DFT results

crystal	space group	case	functional	remark	result
cobalt monosilicide (CoSi)	Immm, no. 71	[010]–[001] shear strain: +2.25%	r2SCAN	-	lowest q = 0 optical phonon frequency ν_opt (minus sign if imaginary) 184.7 cm^-1
F2 I1 K1	P6_3/mmc, no. 194	biaxially strained by +1.5% in the (10-10) plane	PET-MAD-S 1.6 (machine-learned potential)	-	lowest q = 0 optical phonon frequency ν_opt (minus sign if imaginary) -34.79 cm^-1
Co1 Mg1 Pt2	C2/m, no. 12	-	PBEsol+DMFT	-	maximum PM-phase persistent d-shell moment 1.665 μB; largest unscreened (instantaneous) d-shell local moment 1.919 μB; effective mass enhancement 5.095
Al1 In1 Se3 Te1 Zn1	P1, no. 1	-	WC	-	harmonic mean of the directional hole effective masses 0.266 m_0
Br4 Cl1 I1 In4 Rb2	Cmmm, no. 65	-	r2SCAN+SOC	-	V/N 38.9 Å³/atom
Cu1 In1 Ni1 Ti1	F-43m, no. 216	-	PBEsol	-	mean density of states in a window of roughly ±0.2 eV centred on EF 0.511 states/eV per atom; average Fermi velocity 3.174 10⁵ m/s
Mg2Cd3S5	R3m	+1.5% biaxial strain in the (0001) plane, other dimensions held	MN15	-	calculated minimum direct band gap 3.943 eV
PdRh2Zn	I-4m2	-	PBEsol	-	mean density of states in a window of roughly ±0.2 eV centred on EF 1.038 states/eV per atom; average Fermi velocity 2.285 10⁵ m/s; isotropic shear modulus μ (Hill approximation) 87.38 GPa; Young's modulus (Voigt–Reuss–Hill average) 231.9 GPa; elastic modulus C11 296.7 GPa; elastic modulus C12 194.0 GPa
cubic tungstic oxide	-	biaxially strained by +1.2% in the (111) plane	HSE06	-	lowest q = 0 optical phonon frequency ν_opt (minus sign if imaginary) -356.2 cm^-1
Cu1 Ga2 La1 Zn1	I-4m2, no. 119	-	AM05	-	calculated bandgap energy 0.00 eV
W3VCN	Imm2	-1.5% biaxial strain in the (010) plane	HSE12s	-	V/N 11.2 Å³/atom
Ru2NiCu	R-3m	-	PBEsol	-	mean density of states in a window of roughly ±0.2 eV centred on EF 1.242 states/eV per atom; average Fermi velocity 3.236 10⁵ m/s; isotropic shear modulus μ (Hill approximation) 113.6 GPa; Young's modulus (Voigt–Reuss–Hill average) 298.0 GPa; elastic modulus C11 453.9 GPa; elastic modulus C12 218.6 GPa
Ge2 N4 Si1	R3m, no. 160	-	PBEsol	doubtful	κL along the c axis at 300 K 42.50 W m⁻¹ K⁻¹
GaAl3AsBi3	P3m1	on the lattice of GaAl3AsSb3	PBEsol	without LO-TO splitting	top zone-centre optical mode 365 cm^-1
Ge2 Hf1 La1 Ni2	P-3m1, no. 164	-	r2SCAN	-	phonon-limited basal-plane resistivity at 300 K 46.27 μΩ cm; c-axis electron-phonon resistivity at 300 K 51.67 μΩ cm; electron-phonon coupling constant λ 0.548; mean free path of electrons at 300 K 4.744 nm
Ag8 F6 S1	R-3, no. 148	-	PET-MAD-S 1.6 (machine-learned potential)	-	V/N 16.1 Å³/atom